[DFT-PBEsol] FeCoB2 (space group I-4m2), (100) surface, 7.3 Å film: ⟨d_NN⟩ = 1.921 Å, geometric slab thickness excluding atomic radii = 5.742 Å, minimum nearest-neighbour distance = 1.758 Å
[PBE+D3] CdHgSSe(11-20) surface (space group R3m, no. 160), 4.2-Å-thick slab: CBM depth below vacuum = 3.94 eV
[rev-vdW-DF2] beryllium chloride (BeCl₂) (space group P-3m1, no. 164), isolated sheet, 1 layer thick: calculated band gap = 5.90 eV
[PET-MAD-S 1.6 (machine-learned potential)] spinel SiGe₂N₄: formation energy = -0.37 eV atom⁻¹
[HSE06@PBE] zirconium tin sulfide (ZrSnS₄) (space group Imma, no. 74), (110)-oriented surface, 5.1-Å-thick slab: calculated min. direct gap = 1.914 eV
[DFT-PBEsol] barium copper oxide (Ba₂CuO₃) (space group Immm, no. 71), (010)-oriented surface, 8.2-Å-thick slab: ⟨d_NN⟩ = 2.127 Å, geometric slab thickness excluding atomic radii = 6.545 Å, minimum nearest-neighbour distance = 1.864 Å
[LAK] marcasite-type RuSb₂(010) surface (space group Pnnm, no. 58), 16.7-Å-thick slab: vacuum work function = 4.66 eV
[DFT-PBEsol] magnesium zirconium titanium oxide (Mg₄ZrTiO₈) (space group C2/m, no. 12), V_Mg⁰ defect (4-fold site), cell size N_atoms = 28: net spin magnetisation per cell = 2 Bohr magnetons, largest single-site spin moment (m_max) = 0.701 Bohr magnetons
[DFT-PBEsol] Ta2O5 (space group Pbam), W substituting for Ta, 1 in 8: energy of substitution = 3.39 eV
[DFT (r2SCAN)] SiSn (space group P63mc), (10-10) surface, 11.0 Å film, hydrogen-capped: calculated band gap = 1.02 eV
[AM05] sodium gold copper oxide (Na₆AuCuO₄) (space group Cmmm, no. 65) (remark: doubtful): orientationally averaged effective hole mass (harmonic average) = 6.830 m₀
[PBE0@PBE] BiSbSTe₂ (space group C2/m, no. 12), isolated sheet, 1 layer thick: CBM depth below vacuum = 3.86 eV
[DFT-PBEsol] delafossite ScCuO₂ (space group R-3m, no. 166), Cuᵢ⁰ defect, 28-atom supercell, elemental reference states: energy of formation = 2.96 eV
[PBEsol+D3(BJ)] rhombohedral Bi₂Se₃, isolated sheet, 1 layer thick: ionization energy = 5.92 eV
[r2SCAN+D3(BJ)] tungsten molybdenum sulfide (WMoS₄) (space group P-6m2, no. 187), Sc_W defect, 1 out of 4 (remark: doubtful: the moment doesn't fit the electron count, so bands are partly filled on this k-mesh): net spin magnetisation per cell = 1.313 Bohr magnetons, largest single-site spin moment (m_max) = 0.239 Bohr magnetons
[DFT-PBEsol] SnGeSi₈ (space group P1, no. 1): empirical-model Hv = 8.298 GPa, longitudinal sound speed in the polycrystalline material = 6.986 km s⁻¹, transverse wave speed c_T in a polycrystalline solid = 4.132 km s⁻¹, Debye temperature derived from elastic moduli = 490.4 K
[PBE0@PBE] rock-salt AgCl (space group Fm-3m), (001) surface, 5.5 Å film: CBM depth below vacuum = 3.72 eV [experimental value: AgCl (Fm-3m): electron affinity 3 eV]
[PBE+D3] magnesium zinc cadmium oxide (MgZn₂Cd₃O₆) (space group Cm, no. 8): orientationally averaged effective hole mass (harmonic average) = 0.281 m₀, energy of mixing ΔE_mix (reference states: MgZn₅O₆ and MgCd₅O₆, both in space group Cm) = 14.78 meV/atom
[DFT-PBEsol] In₃Ga₂P₄As (space group R3m, no. 160), Si_P defect (site 4 of 4), x_Si = 25%: unit-cell parameter a = 4.073 Å, lattice parameter c = 50.39 Å, average nearest-neighbor distance at the 4-coordinate dopant site = 2.499 Å, change in cell volume per atom = 1.498 %
[DFT-PBE] γ-CuI (space group F-43m), (110) surface, 6.3 Å film (remark: doubtful: it includes the strain energy of another functional's geometry): γ_surf = 0.03 J m-2
[DFT (r2SCAN)] tantalum tungsten nitride (TaWN₂) (space group Cm, no. 8) (remark: doubtful: it includes the strain energy of another functional's geometry): formation energy = -0.48 eV atom⁻¹
[DFT-PBEsol] K2Hg3Ge2S8 (space group C2), Cl substituting for S (site 4 of 4), 6.25% Cl: unit-cell parameter a = 9.826 Å, b-axis length = 8.249 Å, lattice parameter c = 9.682 Å, ⟨d_NN⟩ at the dopant site = 2.266 Å, change in cell volume per atom = 1.294 %
[vdW-DF] SnSi₂O₆ (space group C2, no. 5): average volume per atom = 14.2 Å³/atom
[SevenNet-0 (machine-learned potential)] alpha-CsReO4 (space group I41/amd), (001) surface, 14.7 Å film: γ_surf = 0.14 J m-2